Crystal & System & Functional & Remark & Result \\
\hline
RuAl (CsCl prototype), Σ5 (210)[001] symmetric tilt grain boundary, interstitial F & A = 1.19 nm² per solute & RPBE & not checked against measurements & free-surface minus interface segregation energy per solute atom (Rice-Wang, negative = embrittling), with the solute at its as-cleaved surface site -3.39 eV \\
F at the Σ7 (21-30)[0001] symmetric tilt grain boundary in hcp Ru & one solute atom per 0.61 nm² & RPBE & only its sign in r2SCAN was checked against measurements; the host has moments that may be an artifact & Rice-Wang change in work of separation per solute atom, solute at its most stable site on either fracture surface (negative if embrittling) -3.65 eV \\
Ru substituting for Al at the Σ5 (310)[001] symmetric tilt grain boundary in θ-CuAl2 & A = 0.91 nm² per solute & DFT (r2SCAN) & not checked against measurements & Rice-Wang change in work of separation per solute atom, solute at its most stable site on either fracture surface (negative if embrittling) 0.30 eV; change in ideal work of separation per area, solute in its most stable free-surface site on either side 0.05 J/m2; energy to transfer the solute from a substitutional site in bulk CuAl2 to its most stable site on either fracture surface -0.42 eV \\
interstitial H solute at the [001] Σ5 (310) symmetric tilt grain boundary in C1 CoSi2 & A = 0.89 nm² per solute & RPBE & not checked against measurements; the host has moments that may be an artifact; the fracture surfaces are metastable & free-surface minus interface segregation energy per solute atom (Rice-Wang, negative = embrittling), with the solute at its as-cleaved surface site -0.56 eV \\
Cl segregated to the coincidence interface between Ir(111) and TiN(001) & A = 1.02 nm² per solute, coincidence lattice of 16:11 surface meshes, azimuthal rotation 4.3°, TiN strained by 3.6% and 0.3% & DFT (PBEsol) & the same calculation in r2SCAN missed its lab check; an idealized interface, with no sites tried inside the TiN & Rice-Wang strengthening energy per solute atom (positive = strengthening, negative = embrittling), solute remaining on the Ir surface -3.76 eV \\
substitutional S on the Al site at the Σ3 (112)[1-10] symmetric tilt grain boundary of CsCl-type NiAl & A = 0.80 nm² per solute & RPBE & not checked against measurements & Rice-Wang change in work of separation per solute atom, solute at its most stable site on either fracture surface (negative if embrittling) -2.18 eV \\
Cl substituting for W at the coincidence interface of tetragonal WSi2(110) with N-terminated TiN(111) & A = 0.71 nm² per solute, coincidence lattice of 4:9 surface meshes, azimuthal rotation 0.2°, TiN strained by 1.2% and 0.4% & DFT (PBEsol) & the same calculation in r2SCAN missed its lab check; an idealized interface, with no sites tried inside the TiN & change in ideal work of separation per segregant atom, Rice-Wang thermodynamic model, segregant on the WSi2 fracture surface (negative if embrittling) -6.07 eV \\
Ir(Ta) Σ11 (113)/[1-10] symmetric tilt grain boundary, fcc Ir host with Ta at the boundary & A = 0.86 nm² per solute & DFT (r2SCAN) & only its sign was checked against measurements & free-surface minus interface segregation energy per solute atom (Rice-Wang, negative = embrittling), with the solute at its as-cleaved surface site 0.70 eV; areal change in separation energy caused by the solute, with no solute rearrangement to other sites on the fracture surface 0.13 J/m2 \\
interstitial H at the Σ11 (113)[1-10] symmetric tilt grain boundary in L12 Al3Sc & one solute atom per 1.11 nm² & DFT (PBEsol) & not checked against measurements & Rice-Wang change in work of separation per solute atom, solute at its most stable site on either fracture surface (negative if embrittling) -0.37 eV \\
S segregated to the coincidence interface between Mo(110) and Ru(0001) & 1.05 nm² of interface per solute atom, supercell with 15:16 surface cells, rotation angle 24.7°, in-plane strains in Ru of 3% and 0.9% & DFT (r2SCAN) & this method missed its lab check; an idealized interface, with no sites tried inside the Ru & Rice-Wang strengthening energy per solute atom (positive = strengthening, negative = embrittling), solute remaining on the Mo surface -3.22 eV; ΔW_sep (solute on the Mo fracture surface) -0.49 J/m2 \\
Cu at the Mo(110)/β-Si3N4(0001) coincidence interface & A = 1.05 nm² per solute, coincidence lattice of 15:2 surface meshes, azimuthal rotation 19.5°, Si3N4 strained by 3.6% and 1.5% & DFT (PBEsol) & the same calculation in r2SCAN missed its lab check; an idealized interface, with no sites tried inside the Si3N4; the fracture surfaces are metastable; includes a transfer of charge that parted faces wouldn't have & change in ideal work of separation per segregant atom, Rice-Wang thermodynamic model, segregant on the Si3N4 fracture surface (negative if embrittling) -0.39 eV \\
S at the [1-10] Σ19 (116) symmetric tilt grain boundary in bcc Mo & A = 0.61 nm² per solute & DFT (PBEsol) & only its sign in r2SCAN was checked against measurements & Rice-Wang change in work of separation per solute atom, solute at its most stable site on either fracture surface (negative if embrittling) -1.50 eV \\
interstitial H at the (101) twin boundary in MnP-type NiSi & one solute atom per 1.01 nm² & RPBE & not checked against measurements; the fracture surfaces are metastable & Rice-Wang change in work of separation per solute atom, solute at its most stable site on either fracture surface (negative if embrittling) -0.70 eV \\
As substituting for Si at the coincidence interface of tetragonal MoSi2(110) with Si-terminated 3C-SiC(111) & A = 0.71 nm² per solute, coincidence lattice of 4:9 surface meshes, azimuthal rotation 0.1°, SiC strained by -2% and -2.3% & DFT (r2SCAN) & this method missed its lab check; an idealized interface, with no sites tried inside the SiC & change in ideal work of separation per segregant atom, Rice-Wang thermodynamic model, segregant on the MoSi2 fracture surface (negative if embrittling) -0.06 eV; W_sep(segregated) − W_sep(clean) per unit area, solute on the MoSi2 fracture surface -0.01 J/m2 \\
S substituting for Si at the Σ5 (310)[001] symmetric tilt grain boundary in fluorite NiSi2 & one solute atom per 0.92 nm² & DFT (PBEsol) & not checked against measurements; the fracture surfaces are metastable; the cut leaves faces that lie above the crystal's plain ones & free-surface minus interface segregation energy per solute atom (Rice-Wang, negative = embrittling), with the solute at its as-cleaved surface site -0.42 eV \\
Al at the Σ9 (111)/(-1-15)[1-10] asymmetric tilt grain boundary in fcc Cu & one solute atom per 1.00 nm² & RPBE & only its sign in r2SCAN was checked against measurements & Rice-Wang change in work of separation per solute atom, solute at its most stable site on either fracture surface (negative if embrittling) 0.08 eV \\